Computed values

| Crystal | System | Theory | Remark | Log10 of an upper bound on the rate constant in s⁻¹ (300 °C, in 100 Pa of N2) |
|---|---|---|---|---|
| gas-phase reaction IrCl(CO)3 → IrCl(CO)2 + CO | - | a collision-limit estimate on CCSD(T)//PBE0-D3(BJ) with Lindemann falloff | not checked against measurements | 2.9 |
| gas-phase reaction CHICO → CHI + CO | - | a collision-limit estimate on ωB97M-V//PBE0-D3(BJ) with Lindemann falloff | not checked against measurements; a ground state's spin is unsure | -12.0 |
| the gas-phase reaction Al(EtCp) → AlH + cyclo[C(CHCH3)CHCHCHCH] | - | transition-state theory on ωB97M-V//PBE0-D3(BJ) with Lindemann falloff | this method missed its lab check on main-group rates; the saddle lies below the separated products | -8.8 |
| the gas-phase reaction Zr(CH3)2Cp2 → Zr(CH3)Cp2 + CH3 | - | a collision-limit estimate on ωB97M-V//PBE0-D3(BJ) with Lindemann falloff | not checked against measurements | -5.0 |
| the gas-phase reaction Al(EtCp)I2 → Al(cyclo[C(CH2)CHCHCHCH])I2 + CH3 | - | a collision-limit estimate on PBE0-D3(BJ) with Lindemann falloff | not checked against measurements | -10.5 |
| the gas-phase reaction CH3CH(CH3)CHC(CH3)CH3 → CH3CHCHC(CH3)CH3 + CH3 | - | a collision-limit estimate on PBE0-D3(BJ) with Lindemann falloff | not checked against measurements | -6.7 |
| gas-phase reaction Al(hfac)Cl2 → Al(hfac)Cl + Cl | hfac: hexafluoroacetylacetonate | a collision-limit estimate on PBE0-D3(BJ) with Lindemann falloff | not checked against measurements | -22.5 |
| gas-phase reaction Co(CO)3(NO) → Co(CO)3 + NO | - | a collision-limit estimate on ωB97M-V//PBE0-D3(BJ) with Lindemann falloff | not checked against measurements; spin-contaminated | 2.8 |
| gas-phase reaction Al(CH3CH(CH2)CH3)2(dmap) → Al(CH3CH(CH2)CH3)2 + dmap | dmap: 1-dimethylamino-2-propoxide | a collision-limit estimate on ωB97M(2)//PBE0-D3(BJ) with Lindemann falloff | not checked against measurements | -31.3 |
| gas-phase reaction SiF4 → SiF3 + F | - | a collision-limit estimate on r²SCAN-D4//PBE0-D3(BJ) with Lindemann falloff | not checked against measurements | -43.1 |
| gas-phase reaction Ni(PF3)4 → Ni(PF3)3 + PF3 | - | a collision-limit estimate on r²SCAN-D4//PBE0-D3(BJ) with Lindemann falloff | not checked against measurements | 4.9 |
| gas-phase reaction MoO2(acac)2 → MoO2(acac) + acac | acac: acetylacetonate | a collision-limit estimate on CCSD(T)//PBE0-D3(BJ) with Lindemann falloff | not checked against measurements | -7.8 |
| gas-phase reaction CH3CH(CH3)NCCHNC(CH3)CH3 → CH3C(CH3)NCHCN + CH3CHCH3 | - | a collision-limit estimate on r²SCAN-D4//PBE0-D3(BJ) with Lindemann falloff | not checked against measurements | 4.9 |
| the gas-phase reaction C2H6 → 2 CH3 | - | a collision-limit estimate on ωB97M(2)//PBE0-D3(BJ) with Lindemann falloff | not checked against measurements | -17.6 |
| gas-phase reaction Al(N(CH3)2)2Cl → Al(N(CH3)2)2 + Cl | - | a collision-limit estimate on CCSD(T)//PBE0-D3(BJ) with Lindemann falloff | not checked against measurements | -28.9 |
| gas-phase reaction CH3CHCH2 → CH2CH + CH3 | - | a collision-limit estimate on ωB97M(2)//PBE0-D3(BJ) with Lindemann falloff | not checked against measurements | -20.6 |